Crystal; Symmetry; Case; Functional; Remark; m_e* [m_e]
In5GaTe2Se4; -; sheet; revPBE; -; 0.18
In2AlN3; P3m1; +2% biaxial strain in (0001), no Poisson relaxation; PBE; doubtful: the gap is so narrow that the bands may be inverted; 0.06